DFT results

When Ti5O7N2 [C2/m] is calculated with hybrid DFT (HSE06), the net spin moment is 0.00 μB per atom. We ran DFT (r2SCAN) on Ti7V2Sn2C8 (titanium vanadium tin carbide) [R-3m] (remark: the magnetic order is undecided) and found that its net spin moment is 0.06 μB per atom. When Ag2ZnSiO4 [Pc] is calculated with r2SCAN+rVV10, the net spin moment is 0.00 μB per atom. When body-centered cubic Au is calculated with DFT (r2SCAN), the net spin moment is 0.00 μB per atom.